r2SCAN+SOC run on Mo5 Nb1 W6 [Immm, No. 71], neutral Mo vacancy (V(Mo)) (site 1 of 3), pure-element reservoirs, 24-atom supercell (remark: doubtful: it includes the strain energy of another functional's geometry) finished: defect formation enthalpy ΔH_f = 4.2 eV
BEEF-vdW run on ordered ScP0.5As0.5 [P6_3/mmc, No. 194], neutral Sc vacancy (V(Sc)), pure-element reservoirs, 32-atom supercell (remark: doubtful: it includes the strain energy of another functional's geometry) finished: defect formation enthalpy ΔH_f = 5.3 eV
PBEsol run on AuAg15In4 [P4/mmm], neutral Ag vacancy (site 5 of 6), 40-atom cell, from the pure elements finished: defect formation enthalpy ΔH_f = 0.8 eV
r²SCAN run on MgRuSi4 [Fmmm], neutral Mg vacancy, 24-atom cell, from the pure elements finished: defect formation enthalpy ΔH_f = 1.3 eV
PBEsol run on Pd9 Ta2 V1 [P4/mmm, No. 123], neutral N interstitial (N(i)), pure-element reservoirs, 24-atom supercell (remark: not the ground state) finished: defect formation enthalpy ΔH_f = 0.0 eV
PBEsol run on Co2 Pt1 W1 [I-4m2, No. 119], neutral Co vacancy (V(Co)) (site 2 of 2), pure-element reservoirs, 36-atom supercell finished: defect formation enthalpy ΔH_f = 2.0 eV
HSE06 run on Ca2 Pd3 Si1 [R-3m, No. 166], neutral Pd vacancy (V(Pd)), pure-element reservoirs, 24-atom supercell (remark: doubtful: it includes the strain energy of another functional's geometry) finished: defect formation enthalpy ΔH_f = 2.2 eV
PBEsol run on Co4 Ti1 W1 [P-6m2, No. 187], neutral Co vacancy (V(Co)) (site 3 of 3), pure-element reservoirs, 36-atom supercell finished: defect formation enthalpy ΔH_f = 1.8 eV
r2SCAN+rVV10 run on O4 Ti1 W1 [P2_1, No. 4], neutral Ti-on-W antisite (Ti(W)), pure-element reservoirs, 24-atom supercell finished: defect formation enthalpy ΔH_f = -4.2 eV
LDA run on MgY3Sc3Se8 [R-3m], neutral Sc interstitial, 30-atom cell, from the pure elements (remark: doubtful: it includes the strain energy of another functional's geometry) finished: defect formation enthalpy ΔH_f = -0.7 eV
HSE06 run on Ba2AgCu [R3m], neutral Ba vacancy (site 1 of 2), 28-atom cell, from the pure elements (remark: doubtful: it includes the strain energy of another functional's geometry) finished: defect formation enthalpy ΔH_f = 1.7 eV
GAM run on ordered In0.8Ga0.2N [Imm2, No. 44], neutral N vacancy (V(N)) (next to 4 In), pure-element reservoirs, 30-atom supercell (remark: doubtful: it includes the strain energy of another functional's geometry) finished: defect formation enthalpy ΔH_f = 0.9 eV
r2SCAN+SOC run on La2CuZn4Ga3 [P-4m2], neutral H interstitial, 30-atom cell, from the pure elements (remark: doubtful: it includes the strain energy of another functional's geometry) finished: defect formation enthalpy ΔH_f = -0.5 eV
PBEsol run on Cr1 Mn4 O8 [C2/m, No. 12], neutral Cr-on-Mn antisite (Cr(Mn)) (site 1 of 3), pure-element reservoirs, 26-atom supercell (remark: not the ground state) finished: defect formation enthalpy ΔH_f = -0.5 eV
HSE06 run on C1 Ga1 Ti2 [R-3m, No. 166], neutral Ga-on-C antisite (Ga(C)), pure-element reservoirs, 28-atom supercell (remark: doubtful: it includes the strain energy of another functional's geometry) finished: defect formation enthalpy ΔH_f = 5.1 eV
GAM run on Hf2SnS4Se2 [P3m1], neutral Sn-on-Hf antisite (next to 3 S and 3 Se), 36-atom cell, from the pure elements (remark: doubtful: it includes the strain energy of another functional's geometry) finished: defect formation enthalpy ΔH_f = 2.9 eV
PET-OMat-S (machine-learned potential) run on Sc6 Si1 Zn5 [Cmmm, No. 65], neutral Sc vacancy (V(Sc)) (8-fold site), pure-element reservoirs, 36-atom supercell finished: defect formation enthalpy ΔH_f = 2.0 eV
r²SCAN run on Mn1 O6 Ti2 Zn1 [R3, No. 146], neutral Zn-on-Ti antisite (Zn(Ti)) (site 2 of 2), pure-element reservoirs, 40-atom supercell finished: defect formation enthalpy ΔH_f = 5.4 eV
r2SCAN+SOC run on Hg1 S3 Zn2 [Pmm2, No. 25], neutral Zn vacancy (V(Zn)) (site 2 of 3), pure-element reservoirs, 48-atom supercell finished: defect formation enthalpy ΔH_f = 4.1 eV
PBEsol run on Al5 Ba5 In1 [P-6m2, No. 187], neutral C interstitial (C(i)), pure-element reservoirs, 33-atom supercell finished: defect formation enthalpy ΔH_f = 1.6 eV
r²SCAN run on Ag8Al3 [C2/m], neutral Al vacancy (next to 12 Ag), 33-atom cell, Al-rich finished: defect formation enthalpy ΔH_f = 0.8 eV
r2SCAN+rVV10 run on Cd4Zn2S5Te [P3m1], neutral Cd-on-Zn antisite (next to 4 S), 36-atom cell, from the pure elements finished: defect formation enthalpy ΔH_f = 0.0 eV
HSE06 run on NaFe2BiO6 [R3], neutral Fe vacancy (site 1 of 2), 40-atom cell, from the pure elements (remark: doubtful: it includes the strain energy of another functional's geometry) finished: defect formation enthalpy ΔH_f = 7.5 eV
PET-MAD-S 1.6 (machine-learned potential) run on As2 Rb3 [C2/c, No. 15], neutral H interstitial (H(i)), 30-atom supercell, As-rich conditions finished: defect formation enthalpy ΔH_f = -0.3 eV